Crystal & Space group & Method & Vibrational free energy (50 K) [meV/atom] & Vibrational free energy (100 K) [meV/atom] & Vibrational free energy (200 K) [meV/atom] & Vibrational free energy (298 K) [meV/atom] & Vibrational free energy (600 K) [meV/atom] & Vibrational free energy (1000 K) [meV/atom] \\
\hline
BaB$_2$Se$_6$ & Cmce & DFT (r2SCAN) & 42 & 36 & 14 & -17 & -154 & -392 \\
double perovskite Ca$_2$CrSbO$_6$ & - & r2SCAN+U & 67 & 66 & 59 & 44 & -37 & -200 \\